Calculated properties

Formula	Space group	Method	Remark	ΔE_f [eV atom⁻¹]
Na2BaMgN2O8	P-3	PBE+D3	doubtful: it includes the strain energy of another functional's geometry	-1.38